Computed values

formula	space group	case	functional	remark	E_surf [J/m^2]
RuPdGa2	P4/mmm	(110) surface, 4.3 Å film	HSEsol	doubtful: it includes the strain energy of another functional's geometry	1.91
In4PdY5(110) surface	P4/mmm, #123	film thickness 7.4 Å	HSE06 hybrid DFT	doubtful: it includes the strain energy of another functional's geometry	0.98